LiAm(CN₂)₂ [P2₁/m, No. 11]
functional: r²SCAN
other spins edge below the valence band top: 1.03 eV
other spins edge above the conduction band bottom: 2.55 eV

C14H13N5O5S [P-1]
functional: r²SCAN+rVV10
electron mass (at 5° from b): 19 m_e
electron mass (at 16° from the normal to the bc plane): 44 m_e

Sc₂Ni₅GaB₂ [P4/mbm, No. 127]
functional: r²SCAN
mean interband ε2 from 800 to 2500 nm: 29

TiTaZn₄ [Pmmm, No. 47]
functional: r²SCAN
magnetic moment: 0.0 μB/atom

W₂CoRh [I4/mmm, No. 139]
functional: r²SCAN
reflectance (450 nm): 60 %
reflectance (550 nm): 63 %
reflectance (633 nm): 64 %
reflectance (650 nm): 64 %

Zr₃Fe₃GaGe₂ [P6̄2m, No. 189]
functional: r²SCAN
largest spin moment within a sphere: 2.80 μB

YMnInS₃ [Cmcm, No. 63]
functional: r²SCAN
remark: elastically unstable
density: 3.97 g/cm³

Ni₂Pt [Pnma, No. 62]
functional: HSE
computed band gap: 0.0 eV

Sr2PdAgN [P4/mmm]
functional: r²SCAN
states at the Fermi level per eV per atom of its element (Sr 4d): 0.34
states at the Fermi level per eV per atom of its element (Pd 4d): 0.36
states at the Fermi level per eV per atom of its element (Ag 4d): 0.008
states at the Fermi level per eV per atom of its element (N 2p): 0.43

YMgPt2Al2 [P-3m1]
functional: r²SCAN
highest NQR line (Al): 3.36 MHz

Rb₃P₂Br₉ [P3̄m1, No. 164]
functional: r²SCAN+rVV10
energy above hull: 0.0 meV/atom
cohesive energy: 2.73 eV/atom
density: 3.99 g/cm³

Rb₃Y₂TiTe₆ [C2/m, No. 12]
functional: r²SCAN+rVV10
formation energy: -1.4 eV/atom